Calculated properties

| compound | system | theory | final-state length of the newly formed O–H bond [Å] |
|---|---|---|---|
| α-cristobalite SiO2(101) surface with 4.9 single silanols/nm² | etch step (*O)SiF3 + H2(g) → *OH + SiHF3(g) (H2 breaking the last Si-O back bond; once the site has reacted with 2 HF), supercell cross-section 1.63 nm² | r2SCAN+rVV10 | 0.98 |